{"formula": "ScAlGa2O6", "sg": "Cm, no. 8", "xc": "MACE-MPA-0 (machine-learned potential)", "volume [Å³ per atom]": 11}
{"formula": "BaAl4", "sg": "I4/mmm", "case": "+1.5% uniaxial strain along [001]", "xc": "r2SCAN", "mean transverse strain [%]": -0.406}
{"formula": "CoNiSi2As2", "sg": "R3m, no. 160", "xc": "PBE", "volume [Å³ per atom]": 15}
{"formula": "ZnCdSn2O6", "sg": "R3, no. 146", "xc": "PBE", "hole mass (harmonic mean over directions) [m_e]": 2.628}